DFT results

When Ca3Zn2Ga3 in Cmcm, #63 is calculated with r²SCAN, the interband part of Im ε(ω) at a photon energy of 0.5 eV is 56, the interband part of Im ε(ω) at a photon energy of 0.75 eV is 36, the interband part of Im ε(ω) at a photon energy of 1 eV is 21, the interband part of Im ε(ω) at a photon energy of 1.25 eV is 18, the interband part of Im ε(ω) at a photon energy of 1.5 eV is 28 and the interband part of Im ε(ω) at a photon energy of 2 eV is 19.
When Ba6AlSb2 in P-62m, #189 is calculated with r²SCAN+rVV10, the compression modulus is 22 GPa.
We ran r²SCAN on La2RuGa6 in Fm-3m, #225 and found that its g(EF) is 0.64 per eV per atom.
We ran r²SCAN on Y2Co3AlGe4 in P-4m2 and found that its volume is 16.3 Å^3/atom.
When Sr2RuAgN in P4/mmm, #123 is calculated with r²SCAN, the maximum ρλ over the transport axes is 53.3 ×10⁻¹⁶ Ω m².
When Sc2Pd9Au in P4/mmm is calculated with r²SCAN, the compression modulus is 164 GPa.
We ran r²SCAN on CaRhP in P213, #198 and found that its compression modulus is 101 GPa.
When ZrTiRu in P4/nmm, #129 is calculated with r²SCAN, the real part ε1 of the complex permittivity for 633 nm light is 5.7 and the imaginary part of the relative permittivity at 633 nm is 27.
We ran r²SCAN on VCoIr6 in P4/mmm, #123 and found that its mean Bader effective charge QB of V is 1.41 e, its mean Bader effective charge QB of Co is 0.64 e and its mean Bader effective charge QB of Ir is -0.34 e.
We ran r²SCAN+rVV10 shifted to the HSE06 gap on CsLaTe2 in P63/mmc, #194 and found that its calculated absorption threshold measured from the band-gap energy is 0.47 eV, its threshold energy for direct absorption of 10 per micrometer is 2.86 eV, its direct absorption coefficient at 589 nm is 0.00 per μm and its ideal solar cell efficiency for a 0.5 μm thick absorber with direct absorption only is 6.5 %.
When C16H18NO3P in P-1, #2 is calculated with r²SCAN+rVV10, the mean Bader basin volume V_Bader of C is 10.0 Å3, the mean Bader basin volume V_Bader of H is 6.6 Å3, the mean Bader basin volume V_Bader of P is 3.1 Å3, the mean Bader basin volume V_Bader of O is 15.6 Å3 and the mean Bader basin volume V_Bader of N is 15.8 Å3.
We ran r²SCAN on Zr5Sn3P in P63/mcm, #193 and found that its N(EF) with SOC is 0.43 per eV per atom.